Calculated properties

At the r²SCAN level, monoclinic Ca2NiSn2 (space group #12) shows a bulk modulus K of 56 GPa.

At the r²SCAN level, tetragonal CoGeZn (space group #129) shows a bulk modulus K of 133 GPa.

According to r²SCAN, HoNiGe3 (space group Cmmm) has a bulk modulus K of 109 GPa.

According to r2SCAN+U, tetragonal Ni2O6Sr3 (space group #139) has a bulk modulus K of 114 GPa.

At the r²SCAN level, Pt2ZnAl (space group I4/mmm) shows a bulk modulus K of 205 GPa.

At the r²SCAN level, orthorhombic La5ScZn6 (space group #71) shows a bulk modulus K of 51 GPa.

According to r²SCAN, hexagonal AlNiS7Y3 (space group #173) has a bulk modulus K of 68 GPa.

According to r2SCAN+rVV10, triclinic C3H6N8Na2O4 (space group #2) has a bulk modulus K of 27 GPa.